First-principles data

Within DFT-r2SCAN, Sm3ReO7 (Amm2) is found to have an elastic stiffness C11 of 271 GPa, an elastic stiffness C12 of 127 GPa, an elastic stiffness C13 of 74.0 GPa, an elastic stiffness C22 of 295 GPa, an elastic stiffness C23 of 104 GPa and an elastic stiffness C33 of 137 GPa.
Within DFT-HSE06, LiH2Cl (Amm2) is found to have a computed bandgap of 7.79 eV.
Cs2Bi2Al2O7 (P-3m1) was studied in DFT-r2SCAN, where its cell volume per atom equals 20.1 Å3/atom.
Within DFT-r2SCAN, Sc3RuPd2Ga3 (P-62m) is found to have a N_3d(EF) of Sc in states/(eV·Sc atom) of 0.73, a N_4d(EF) of Ru in states/(eV·Ru atom) of 0.67, a N_4d(EF) of Pd in states/(eV·Pd atom) of 0.13, a N_4s(EF) of Ga in states/(eV·Ga atom) of 0.021 and a N_4p(EF) of Ga in states/(eV·Ga atom) of 0.61.
Within DFT-r2SCAN, Ga4Sn (C2/m) is found to have a 450 nm reflectance of 75 %, a 550 nm reflectance of 77 %, a 633 nm reflectance of 80 % and a 650 nm reflectance of 80 %.
Within DFT-HSE06, CuAlGeS4 (I-4) is found to have a computed smallest direct gap of 3.03 eV and a computed band gap in the presence of spin-orbit coupling of 2.92 eV.
C14 NbMn2 was studied in DFT-r2SCAN, where its mean Bader atomic volume of niobium equals 16.3 Å^3 and its mean Bader atomic volume of manganese equals 13.8 Å^3.
Within r²SCAN+rVV10, C7H4N3OTl (P21/c) is found to have a formation energy of 0.07 eV atom⁻¹.